r2SCAN+rVV10 gives tetragonal LaMg2Sb2 (space group I4/mmm, tetragonal) a mean Bader charge on lanthanum atoms of 1.45 e, a mean Bader charge on magnesium atoms of 1.52 e and a mean Bader charge on antimony atoms of -2.25 e.
r²SCAN gives rhombohedral Ti4TaNi5Sn5 (space group R3m, rhombohedral) a mean Bader charge on titanium atoms of 1.39 e, a mean Bader charge on tantalum atoms of 1.21 e, a mean Bader charge on nickel atoms of -1.13 e and a mean Bader charge on tin atoms of -0.22 e.
r²SCAN gives cubic CaLaCu2 (space group Fm-3m, cubic) a mean Bader charge on calcium atoms of 1.28 e, a mean Bader charge on lanthanum atoms of 1.19 e and a mean Bader charge on copper atoms of -1.24 e.
r²SCAN gives tetragonal CrPd14Au (space group P4/mmm, tetragonal) a mean Bader charge on chromium atoms of 1.05 e, a mean Bader charge on palladium atoms of -0.06 e and a mean Bader charge on gold atoms of -0.16 e.